Computed values

rhombohedral Zr2Ta3C5 (R-3m, #166) by HSE06 → density of states within about 0.4 eV of the Fermi level 0.226 states/eV per atom